With MACE-MPA-0 (machine-learned potential), we obtain for Ge3Si3N8 [C2] (remark: without LO-TO splitting) a highest phonon wavenumber at q = 0 (without LO–TO splitting) of 890 cm-1.